Simulation summary

We ran r2SCAN+rVV10 on hydroxylated monoclinic ZrO2(001) (7.5 bridging OH per nm²) with adsorbed PH3 (not dissociated, surface concentration 0.93E14 cm-2) and found that its shortest bond from adsorbate P to surface Zr is 2.97 angstrom and its maximum change in P–H bond length upon adsorption is -0.007 angstrom.
We ran r2SCAN+rVV10 on the reaction AlCl3(g) → AlCl2* + Cl* (dissociative adsorption; AlCl2 goes to the C atom and Cl to the Si atom) at two bonded surface atoms (bare Si and bare C) on 4H-SiC(11-20) passivated with hydrogen except at the sites involved (computational cell spanning 1.07 nm^2) (remark: its k-points omit Γ, so the gap may be too wide) and found that its computed pre-reaction bandgap of the thin slab with surface states included is 2.01 eV and its computed thin-slab band gap including surface states with the products adsorbed is 3.86 eV.
We ran PBEsol on HSE06 geometries on S_O–Zr_Hf in m-hafnium oxide (charge -1, spin 1/2, on the O site with 3 Hf at a mean 2.08 Å, about C1 symmetry, nucleus: S with 3 Hf at 2.37 to 3.06 Å, 1 Zr at 2.40 Å and 2 O at 2.68 to 2.70 Å, part of the defect, 2.4 Å from the atom with the most spin) and found that its C_Q(³³S) is -7.68 MHz and its spin density integrated over the atom's Voronoi cell is 0.019 electrons.
When the reaction O-SbCl2* + Te(SiMe3)2 → O-SbCl(Te(SiMe3))* + SiMe3Cl (ligand swap with a co-reactant; following O-H* + SbCl3 → O-SbCl2* + HCl; the grafted Sb is bonded to one O of the surface) on α-cristobalite SiO2(101) with single silanols (one OH per surface Si) at 4.9 per nm² (1.63 nm² simulation cell) is calculated with r2SCAN+rVV10 (remark: not checked against measurements), the barrier height referenced to the adsorbed state is 0.92 eV, the TS energy vs. separated reactants is -0.09 eV, the activation energy of the reverse reaction starting from the adsorbed products is 1.08 eV and the effective energy barrier including the desorption step (largest climb from any state to any later state) is 0.92 eV.